Simulation summary

At the r2SCAN+rVV10 level, interstitial Au in zinc-blende aluminum antimonide (remark: this charge state isn't settled) shows a shortest Au–Al bond length, q = 0 of 2.61 Å.